{"formula": "amorphous SiO2 with 4.1 Si-CH3 per nm²", "case": "C atom (in C6H10; bonded to 2 C, and to C of the surface) of reacted 3-hexyne (turned into C7H13 (with CH3 from the slab, on Si)), coverage 0.69 per nm²", "xc": "PBEsol ΔSCF on r2SCAN+rVV10 geometries", "remark": "not checked against measurements; one small patch, and a learned potential made the glass; other products may be lower", "core-level C 1s binding-energy shift (relative to C bonded to 2 C in gaseous hexyne) [eV]": -0.38}